Calculated properties

crystal, space group, method, result
tetragonal Y-Mg-Cu compound YMg4Cu2, No. 136, r2SCAN, average Bader volume of Y 18.5 Å^3; average Bader volume of Mg 10.0 Å^3; average Bader volume of Cu 41.5 Å^3
triclinic SrAl2(P2O7)2, No. 2, r2SCAN, average Bader volume of Sr 17.8 Å^3; average Bader volume of Al 3.2 Å^3; average Bader volume of P 2.7 Å^3; average Bader volume of O 14.6 Å^3